We ran PET-OMat-S (machine-learned potential) on a substitutional lithium impurity at the zinc site (site 1 of 3) in orthorhombic intermetallic Ca2Zn4InGa3 (C222, No. 21) (1 in every 12 substituted) and found that its ΔE_sub is 0.01 eV.

We ran MACE-MPA-0+D3(BJ) (machine-learned potential) on a substitutional phosphorus impurity at the tellurium site in trigonal BiGeTe3 (P-31m, No. 162) (1 in every 18 substituted) and found that its ΔE_sub is 0.98 eV.

We ran r²SCAN on a substitutional iridium impurity at the platinum site in B20 AlPt (P213, No. 198) (1 in every 16 substituted) and found that its ΔE_sub is 0.69 eV.

When a substitutional vanadium impurity at the titanium site (14-fold site) in orthorhombic intermetallic Ti3NbMn4 (Pmmm, No. 47) (1 in every 12 substituted) is calculated with r²SCAN, the ΔE_sub is -0.12 eV.

When a substitutional arsenic impurity at the tin site in cubic intermetallic Ti3Sn (Pm-3m, No. 221) (1 in every 8 substituted) is calculated with rVV10+SOC, the ΔE_sub is -0.57 eV.

When a substitutional germanium impurity at the bismuth site in mullite-type Al4Bi2O9 (1 in every 4 substituted) is calculated with MACE-MPA-0 (machine-learned potential), the ΔE_sub is 0.40 eV.

We ran HSE06 on a substitutional zinc impurity at the magnesium site in tetragonal intermetallic MgTi (P4/nmm, No. 129) (1 in every 18 substituted) (remark: doubtful: it includes the strain energy of another functional's geometry) and found that its ΔE_sub is -0.28 eV.

We ran HSE06+D3(BJ) on a substitutional cadmium impurity at the arsenic site in rhombohedral arsenic telluride (1 in every 14 substituted) (remark: doubtful: it includes the strain energy of another functional's geometry) and found that its ΔE_sub is -0.63 eV.

When a substitutional aluminum impurity at the silicon site (site 4 of 5) in orthorhombic GeSi7 (Pmma, No. 51) (1 in every 28 substituted) is calculated with HSE06 (remark: doubtful: it includes the strain energy of another functional's geometry), the ΔE_sub is 1.09 eV.

When a substitutional tungsten impurity at the tantalum site (next to 6 Al and 6 Ta) in tetragonal intermetallic Ta2Al (I41/amd, No. 141) (1 in every 16 substituted) is calculated with PBEsol, the ΔE_sub is 0.60 eV.

We ran PBEsol+D3 on a substitutional indium impurity at the silicon site in monoclinic SiTe2 (silicon ditelluride) (C2/c, No. 15) (1 in every 12 substituted) (remark: doubtful: it includes the strain energy of another functional's geometry) and found that its ΔE_sub is -0.10 eV.

When a substitutional cobalt impurity at the rhodium site in cubic intermetallic LiZrRhSn (F-43m, No. 216) (1 in every 8 substituted) is calculated with AM05 (remark: doubtful: it includes the strain energy of another functional's geometry), the ΔE_sub is 1.04 eV.

We ran r²SCAN on a substitutional sulfur impurity at the phosphorus site (next to 4 Al) in monoclinic Al3As3In2P2 (Cm, No. 8) (1 in every 6 substituted) and found that its ΔE_sub is 0.53 eV.

When Te substituting for P in a sheet of P (1 in 48) is calculated with MACE-MPA-0 (machine-learned potential) (remark: doubtful: it relaxed to a cell whose proportions differ from the given one's by over 8%), the ΔE_sub is 0.80 eV.

When a substitutional arsenic impurity at the tellurium site (site 1 of 4) in rhombohedral Cd7Se3Te4 (R3m, No. 160) (1 in every 12 substituted) is calculated with HSE06 (remark: doubtful: it includes the strain energy of another functional's geometry), the ΔE_sub is 1.79 eV.

We ran HSE06+D3(BJ) on a substitutional bismuth impurity at the arsenic site in orthorhombic AsS3Sc (Pnma, No. 62) (1 in every 8 substituted) (remark: doubtful: it includes the strain energy of another functional's geometry) and found that its ΔE_sub is -0.92 eV.

When a substitutional zirconium impurity at the europium site in tetragonal CuEuOSe (P4/nmm, No. 129) (1 in every 8 substituted) is calculated with PBEsol, the ΔE_sub is -1.21 eV.

We ran SevenNet-l3i5 (machine-learned potential) on a substitutional chlorine impurity at the sulfur site in monoclinic PSSe2Y4 (P2/m, No. 10) (1 in every 4 substituted) and found that its ΔE_sub is 1.40 eV.

When a substitutional cobalt impurity at the ruthenium site in tetragonal intermetallic Ti4RuNi3 (P4/mmm, No. 123) (1 in every 4 substituted) is calculated with HSE06, the ΔE_sub is 1.42 eV.

We ran r2SCAN+SOC on a substitutional gallium impurity at the tin site in cubic intermetallic CaZnSn (F-43m, No. 216) (1 in every 8 substituted) and found that its ΔE_sub is 0.69 eV.

When a substitutional palladium impurity at the iridium site in rutile iridium oxide (1 in every 8 substituted) is calculated with BLYP (remark: doubtful: it includes the strain energy of another functional's geometry), the ΔE_sub is 1.38 eV.

When Fe substituting for W in 2H-WSe2 (P63/mmc) (1 in 8) is calculated with GAM (remark: doubtful: it includes the strain energy of another functional's geometry), the ΔE_sub is 1.95 eV.

When a substitutional sodium impurity at the rhodium site in tetragonal intermetallic Ti2Rh (I4/mmm, No. 139) (1 in every 9 substituted) is calculated with PBEsol, the ΔE_sub is 4.25 eV.

When a substitutional lead impurity at the gold site in orthorhombic intermetallic CaAuBi (Cmc21, No. 36) (1 in every 8 substituted) is calculated with PBEsol, the ΔE_sub is 1.92 eV.